Zr₆FeZn₂ (#189)
functional: DFT (r2SCAN)
average Bader charge of Zr: 0.79 e
average Bader charge of Fe: -1.94 e
average Bader charge of Zn: -1.40 e

Ca2SnIrO6 (P21/c)
functional: DFT (r2SCAN)
average Bader charge of Ca: 1.60 e
average Bader charge of Sn: 2.53 e
average Bader charge of Ir: 1.77 e
average Bader charge of O: -1.25 e

Ba₂NiAgN (#123)
functional: DFT (r2SCAN)
average Bader charge of Ba: 1.18 e
average Bader charge of Ni: 0.00 e
average Bader charge of Ag: -0.94 e
average Bader charge of N: -1.42 e

K₃Tb(PO₄)₂ (#11)
functional: DFT (r2SCAN)
average Bader charge of K: 0.86 e
average Bader charge of Tb: 2.31 e
average Bader charge of P: 3.86 e
average Bader charge of O: -1.58 e

Y₃SbS (#63)
functional: r²SCAN+rVV10
average Bader charge of Y: 1.36 e
average Bader charge of Sb: -2.17 e
average Bader charge of S: -1.92 e

LaRhTe (F-43m)
functional: r²SCAN+rVV10
average Bader charge of La: 1.45 e
average Bader charge of Rh: -0.76 e
average Bader charge of Te: -0.69 e

Sc₈MnGa₂ (#71)
functional: DFT (r2SCAN)
average Bader charge of Sc: 1.03 e
average Bader charge of Mn: -2.83 e
average Bader charge of Ga: -2.69 e

Sr₂Mg₁₅Zn₂ (#166)
functional: DFT (r2SCAN)
average Bader charge of Sr: 1.28 e
average Bader charge of Mg: 0.79 e
average Bader charge of Zn: -1.25 e

Ge3N4 (I-43d)
functional: DFT (r2SCAN)
average Bader charge of Ge: 2.18 e
average Bader charge of N: -1.64 e

Hf₃Ti₃Al₂ (#47)
functional: DFT (r2SCAN)
average Bader charge of Hf: 0.16 e
average Bader charge of Ti: 0.57 e
average Bader charge of Al: -1.10 e

Pa2Se4Cl (Ima2)
functional: r²SCAN+rVV10
average Bader charge of Pa: 2.14 e
average Bader charge of Se: -0.91 e
average Bader charge of Cl: -0.65 e

C₁₄H₁₉NO₅ (#1)
functional: r²SCAN+rVV10
average Bader charge of C: 0.40 e
average Bader charge of H: 0.08 e
average Bader charge of O: -1.19 e
average Bader charge of N: -1.20 e

Y3GaC (Imma)
functional: DFT (r2SCAN)
average Bader charge of Y: 1.60 e
average Bader charge of Ga: -2.40 e
average Bader charge of C: -2.41 e

YRh4In3 (P4/mmm)
functional: DFT (r2SCAN)
average Bader charge of Y: 1.65 e
average Bader charge of Rh: -0.82 e
average Bader charge of In: 0.55 e

Ba₂In₂Bi₂Sb (#12)
functional: r²SCAN+rVV10
average Bader charge of Ba: 1.22 e
average Bader charge of In: 0.11 e
average Bader charge of Bi: -0.71 e
average Bader charge of Sb: -1.26 e

phosphophyllite (Zn₂Fe(PO₄)₂·4H₂O)
functional: r²SCAN+U
average Bader charge of Zn: 1.41 e
average Bader charge of Fe: 1.57 e
average Bader charge of H: 0.63 e
average Bader charge of P: 3.88 e
average Bader charge of O: -1.44 e

Ce2Ni5C3 (P4/mbm)
functional: DFT (r2SCAN)
average Bader charge of Ce: 1.57 e
average Bader charge of Ni: -0.06 e
average Bader charge of C: -0.94 e

Y₈GeSe₃S₄ (#166)
functional: DFT (r2SCAN)
average Bader charge of Y: 1.73 e
average Bader charge of Ge: -2.18 e
average Bader charge of Se: -1.56 e
average Bader charge of S: -1.73 e

Zr₂MnZn₃ (#166)
functional: DFT (r2SCAN)
average Bader charge of Zr: 1.11 e
average Bader charge of Mn: -0.29 e
average Bader charge of Zn: -0.65 e

Sc12Mg3Hf (P4/mmm)
functional: DFT (r2SCAN)
average Bader charge of Sc: 0.39 e
average Bader charge of Mg: -0.57 e
average Bader charge of Hf: -2.93 e

Ra₃MnTa₂O₉ (#164)
functional: r²SCAN+U
average Bader charge of Ra: 1.63 e
average Bader charge of Mn: 1.56 e
average Bader charge of Ta: 2.94 e
average Bader charge of O: -1.37 e

La8Al2Si (C2/m)
functional: DFT (r2SCAN)
average Bader charge of La: 0.67 e
average Bader charge of Al: -1.69 e
average Bader charge of Si: -1.96 e

Li₂MnFe(BO₃)₂ (#9)
functional: r²SCAN+U
average Bader charge of Li: 0.90 e
average Bader charge of Mn: 1.52 e
average Bader charge of Fe: 1.46 e
average Bader charge of B: 2.41 e
average Bader charge of O: -1.60 e

Zr₂Ta₄Sn₃C₃ (#15)
functional: DFT (r2SCAN)
average Bader charge of Zr: 1.60 e
average Bader charge of Ta: 1.33 e
average Bader charge of Sn: -0.78 e
average Bader charge of C: -2.06 e

VO₂F (#9)
functional: DFT (r2SCAN)
average Bader charge of V: 2.37 e
average Bader charge of O: -0.85 e
average Bader charge of F: -0.68 e

Y₃Rh₄Ge₄ (#71)
functional: DFT (r2SCAN)
average Bader charge of Y: 1.70 e
average Bader charge of Rh: -0.78 e
average Bader charge of Ge: -0.50 e

NbO2I (Pnma)
functional: r²SCAN+rVV10
average Bader charge of Nb: 2.68 e
average Bader charge of O: -1.14 e
average Bader charge of I: -0.41 e

Sr₄AuN (#88)
functional: DFT (r2SCAN)
average Bader charge of Sr: 1.15 e
average Bader charge of Au: -2.47 e
average Bader charge of N: -2.13 e

Sn₃TeSe₃ (#11)
functional: r²SCAN+rVV10
average Bader charge of Sn: 0.96 e
average Bader charge of Te: -0.61 e
average Bader charge of Se: -0.76 e

Y₅Fe₂B₆ (#166)
functional: DFT (r2SCAN)
average Bader charge of Y: 1.16 e
average Bader charge of Fe: -0.88 e
average Bader charge of B: -0.65 e

La₄ZnSi₃ (#25)
functional: DFT (r2SCAN)
average Bader charge of La: 1.20 e
average Bader charge of Zn: -0.90 e
average Bader charge of Si: -1.30 e

V₃MnIr₆ (#11)
functional: DFT (r2SCAN)
average Bader charge of V: 1.29 e
average Bader charge of Mn: 0.80 e
average Bader charge of Ir: -0.78 e